Q: What does PBE give for SnP3 [R-3m] (at 4 GPa)?
A: The lowest optical phonon at the zone centre (negative if imaginary) is 66.03 cm⁻¹.

Task: estimate the HSE06@PBE result for trigonal SnPtS2Se2 [P3m1].
Answer: calculated smallest direct gap 1.569 eV

Task: estimate the r2SCAN result for RuPtNi2Al4 [R-3m].
Answer: calculated band gap 0.00 eV

Task: estimate the PBEsol result for Au2ZnSiS4 [I-42m] (at 2 GPa).
Answer: calculated band gap 0.37 eV